First-principles data

Task: estimate the RPBE//rev-vdW-DF2 result for NiCl2 adsorbed on Ni/Si-terminated NiSi(111) precovered with 2.6 Si per nm² (1.16 nm² cell) (remark: the same calculation in rev-vdW-DF2 missed its lab check on clean surfaces; it may split as it lands).
Answer: adsorbate binding energy (negative = attractive) -2.42 eV and weakening of adsorption relative to the clean surface (positive if weaker) 0.53 eV

Q: What does HSE06-D3//r2SCAN+rVV10 give for adsorbed H₂O₂ on clean In₀.₅Ga₀.₅As(110) (molecular adsorption, coverage 0.69 nm⁻²) (remark: the same calculation in r2SCAN+rVV10 missed its lab check; the alloy is an ordered stand-in; at best metastable, as a reacted form is lower in r2SCAN+rVV10)?
A: The electronic adsorption energy ΔE_ads, exothermic negative is -0.84 eV.